Computed values

## InTe, sheet, two layers, parallel, Te over In
HSE06 results
remark: doubtful
electron affinity (EA): 3.78 eV

## InSe, 2D sheet, 2L, θ = 180°, Se atop Se
PBE+D3 results
electron affinity (EA): 4.50 eV

## PbI2, 2D sheet, 2L, θ = 180°, I atop I
r2SCAN+D3(BJ) results
electron affinity (EA): 3.63 eV

## GaSe, 2D sheet, untwisted bilayer, Se facing a hollow of the other layer
revPBE+D3(BJ) results
electron affinity (EA): 3.73 eV

## WSeTe, 2D sheet, double layer, interlayer rotation 180°, Se at the Te top site
PBE+D3(BJ) results
remark: doubtful
electron affinity (EA): 3.16 eV

## SnBiSbS4, sheet, two layers, parallel, S over S
rev-vdW-DF2 results
remark: doubtful
electron affinity (EA): 5.33 eV

## MoSeTe, 2D sheet
rev-vdW-DF2 results
remark: doubtful
electron affinity (EA): 4.46 eV

## AsSbSe2Te, 2D sheet, double layer, interlayer rotation 180°, Se at the As top site
r2SCAN results
remark: doubtful: the k-points may have missed a band edge, or a crossing of bands
electron affinity (EA): 4.75 eV